Computed values

Calculations on cubic manganese gallate (MnGa2O4) in Fd-3m with LDA+U yield a magnetic moment per atom of 0.00 Bohr magnetons per atom.
Experiment gives YZn (Pm-3m) a bulk modulus of 62 GPa. Calculations on B2 YZn in Pm-3m with SevenNet-0 (machine-learned potential) yield a K_0 of 61 GPa.
Calculations on tetragonal MnNiF4 in P4/nbm with PBEsol yield a largest single-site spin moment (m_max) of 4.181 μ_B.
With rSCAN, we obtain for cubic RhCo in Fd-3m a magnetic moment per atom of 1.37 Bohr magnetons per atom.
With PBE, we obtain for rhombohedral SnSi3O8 in R3m a formation energy from the elements of -2.14 eV/atom.
Calculations on trigonal Ge2SbGaTe5 in P3m1 with MS2 yield an electronic DOS in a window of about ±0.2 eV centered on the Fermi energy of 0.278 states/eV per atom.
Calculations on LiNbO3-type magnesium metastannate (uniaxially strained by -2% along [0001]) with PBE (remark: doubtful) yield a softest optical mode frequency at q = 0 (negative if unstable) of 181.1 cm⁻¹.
Calculations on tetragonal Ba2ZrPbO6 in P4/mmm (cell parameters taken from Ba2ZrTiO6) with PBEsol yield a mean NN distance of 2.192 angstrom and a mean Pb-site bond distance (CN = 5) of 2.064 angstrom.